Ca7Cd3N2 in Cmmm; r2SCAN; dNN(Ca–N) 2.33 Å; first-neighbor distance r(Cd–Cd) 3.18 Å; dNN(Ca–Cd) 3.41 Å
Pd7ZnSb2Te2 in I4/mmm, tetragonal; r2SCAN; dNN(Pd–Sb) 2.61 Å; dNN(Pd–Te) 2.70 Å; first-neighbor distance r(Pd–Pd) 2.75 Å; dNN(Pd–Zn) 2.75 Å
TiAu8Zn2 in C2/m; r2SCAN; dNN(Au–Zn) 2.70 Å; first-neighbor distance r(Au–Au) 2.81 Å; dNN(Ti–Au) 2.82 Å
C6H6O6U in Pnnm; r2SCAN+rVV10; dNN(H–C) 1.08 Å; dNN(C–O) 1.26 Å; dNN(U–O) 1.77 Å
ordered ZrGa0.5Al2.5 in Pbam, orthorhombic; r2SCAN; first-neighbor distance r(Al–Al) 2.87 Å; dNN(Zr–Ga) 2.87 Å
TaRuB in Pbam, orthorhombic; r2SCAN; first-neighbor distance r(B–B) 1.86 Å; dNN(Ru–B) 2.21 Å; dNN(Ta–B) 2.32 Å
Hf2Pd3Cu4 in C2/m, monoclinic; r2SCAN; dNN(Hf–Pd) 2.66 Å; first-neighbor distance r(Cu–Cu) 2.67 Å
Rb3Ag2NpBr9 in P-3m1, trigonal; r2SCAN+rVV10; dNN(Ag–Br) 2.70 Å; dNN(Np–Br) 2.76 Å; dNN(Rb–Br) 3.49 Å
Li2SrCeCl8 in P2/m; r2SCAN+rVV10; dNN(Li–Cl) 2.37 Å; dNN(Ce–Cl) 2.57 Å; dNN(Sr–Cl) 2.80 Å
MgHf3Zr2N6 in C2/m; r2SCAN; dNN(Hf–N) 2.20 Å; dNN(Mg–N) 2.26 Å; dNN(Zr–N) 2.30 Å
Sr8CaP6 in R-3; r2SCAN+rVV10; dNN(Sr–P) 2.99 Å; dNN(Ca–P) 3.24 Å
Ba3LaS4 in Cmmm; r2SCAN+rVV10; dNN(La–S) 2.97 Å; dNN(Ba–S) 3.12 Å
Au2InGa2 in P6_3/mmc, hexagonal; r2SCAN; dNN(Au–Ga) 2.62 Å; dNN(Au–In) 2.84 Å
Sr2Ag3Sn6 in P-62m, hexagonal; r2SCAN; dNN(Ag–Sn) 2.72 Å; dNN(Sr–Sn) 3.50 Å
Y3Cu2Au in P-3m1, trigonal; r2SCAN; dNN(Y–Cu) 2.94 Å; dNN(Y–Au) 3.04 Å
Y3PdAg2 in P4/mmm, tetragonal; r2SCAN; dNN(Y–Pd) 3.05 Å; dNN(Y–Ag) 3.12 Å
Sc2Mg3Cu2 in Cmmm; r2SCAN; first-neighbor distance r(Cu–Cu) 2.54 Å; dNN(Mg–Cu) 2.66 Å; dNN(Sc–Cu) 2.70 Å; first-neighbor distance r(Mg–Mg) 3.13 Å
Ti3VGa2C2 in P3m1, trigonal; r2SCAN; dNN(V–C) 2.04 Å; dNN(Ti–C) 2.09 Å; dNN(V–Ga) 2.72 Å; dNN(Ti–Ga) 2.80 Å
CsCd5Cl11 in C2/m, monoclinic; r2SCAN+rVV10; dNN(Cd–Cl) 2.46 Å; dNN(Cs–Cl) 3.46 Å
Ba7H12F2 in P-6, hexagonal; r2SCAN; dNN(Ba–H) 2.57 Å; dNN(Ba–F) 3.09 Å
PdAu2Sn2 in C2/c, monoclinic; r2SCAN; dNN(Au–Sn) 2.80 Å; dNN(Pd–Sn) 2.82 Å
CeU3Np2S6 in C2/m, monoclinic; r2SCAN; dNN(U–S) 2.78 Å; dNN(Np–S) 2.82 Å; dNN(Ce–S) 2.85 Å
BiGa2AlS6 in C2/c; r2SCAN; dNN(Ga–S) 2.22 Å; dNN(Al–S) 2.24 Å; dNN(Bi–S) 2.79 Å
A-type Tb2O3; r2SCAN; dNN(Tb–O) 2.21 Å
FePd14Pt in Amm2, orthorhombic; r2SCAN; dNN(Fe–Pd) 2.72 Å; first-neighbor distance r(Pd–Pd) 2.73 Å; dNN(Pd–Pt) 2.73 Å
NaCdAsO4 in Pnma, orthorhombic; r2SCAN; dNN(As–O) 1.68 Å; dNN(Cd–O) 2.24 Å; dNN(Na–O) 2.36 Å
MgPt7Sn2P2 in I4/mmm, tetragonal; r2SCAN; dNN(Pt–P) 2.31 Å; dNN(Mg–Pt) 2.73 Å; dNN(Pt–Sn) 2.78 Å
Pt2PoSe3 in C2/m, monoclinic; r2SCAN+rVV10; dNN(Pt–Se) 2.51 Å; dNN(Pt–Po) 2.71 Å
CaPdAu3 in Cmcm, orthorhombic; r2SCAN; first-neighbor distance r(Pd–Pd) 2.71 Å; first-neighbor distance r(Au–Au) 2.73 Å; dNN(Ca–Au) 3.00 Å
TiVCo2 in P4/mmm, tetragonal; r2SCAN; dNN(V–Co) 2.53 Å; dNN(Ti–Co) 2.56 Å
K2NaMoO4 in I-4, tetragonal; r2SCAN+U; dNN(Mo–O) 1.84 Å; dNN(Na–O) 2.27 Å; dNN(K–O) 2.63 Å
C12H14N4O4 in P-1, triclinic; r2SCAN+rVV10; dNN(H–N) 1.02 Å; dNN(C–H) 1.08 Å; dNN(O–N) 1.23 Å; dNN(C–N) 1.29 Å